Compound  Symmetry  Theory  Remark  net magnetic moment μ [Bohr magnetons per atom]
GaAgAu2  I-4  DFT-r2SCAN  -  0.00
Sm16AsS15  Im-3m  DFT-r2SCAN  4f moments left out  0.00
La4O5  I4/m  DFT-r2SCAN  -  0.00
LiCu2O2  Pnma  r2SCAN+U  -  0.00